Simulation summary

Task: estimate the r2SCAN+rVV10 result for a Pca2_1 HfO$_2$ (100) slab in vacuum (6 cation layers) (polar axis c, with 3 H2O taken up on each face per 25 Å² cell) (remark: not checked against measurements; some molecules are loosely bound and turn easily; sensitive to the arrangement of H).
Answer: mean Bader charge of H2O bound to no cations (at the face with the lower vacuum level) -0.02 e

Q: What does r2SCAN+rVV10 give for an isolated slab with 6 metal-atom layers built from bulk P21/c Hf$_{0.5}$Zr$_{0.5}$O$_2$ in the (010) orientation (Hf and Zr in alternate planes, with 4 H2O taken up on each face per 27 Å² cell) (remark: not checked against measurements; some molecules are loosely bound and turn easily; sensitive to the arrangement of H)?
A: The mean Bader charge of H2O bound to no cations (at the face with the lower vacuum level) is -0.01 e.